Calculated properties

Formula & System & Theory & Valence band maximum below the vacuum level [eV] \\
\hline
CdI2 & sheet & HSE06 hybrid DFT & 6.95 \\
ZnHgBr$_{4}$ & freestanding sheet, +2.4% in-plane biaxial strain & SCAN & 7.19 \\